Computed values

| crystal | symmetry | observed | functional | cohesive energy by AFQMC [eV per atom] | share of the cohesive energy that comes from correlation [%] |
|---|---|---|---|---|---|
| Li4BaP2 | R-3m | - | AFQMC on cohesion (with the RPA's size correction) | 3.17 | 40 |
| Sb2O5 | C2/c | cohesive energy = 4.2 eV per atom | AFQMC on cohesion (with the RPA's size correction) | 4.13 | 57 |
| Na3As | P6_3/mmc | - | AFQMC on cohesion (with the RPA's size correction) | 2.07 | 48 |
| CaBe2P2 | P-3m1 | - | AFQMC on cohesion (with the RPA's size correction) | 4.05 | 36 |
| cubic CsK2Sb | - | - | AFQMC on cohesion (with the RPA's size correction) | 1.85 | 57 |
| InPS4 | I-4 | - | AFQMC on cohesion (with the RPA's size correction) | 3.52 | 50 |
| CdGeO3 ilmenite | - | - | AFQMC on cohesion (with the RPA's size correction) | 4.35 | 46 |
| zinc-blende CdSe | - | CdSe (P63mc): cohesive energy = 2.46 eV per atom (Born-Haber cycle) | AFQMC on cohesion (with the RPA's size correction) | 2.59 | 39 |